Calculated properties

crystal, symmetry, method, remark, energy difference ΔE with respect to the zincblende phase [meV/atom]
rocksalt indium monophosphide, Fm3̄m, DFT (r2SCAN), doubtful: it includes the strain energy of another functional's geometry, 275.9
rocksalt beryllium selenide, -, DFT (PBEsol), -, 478.1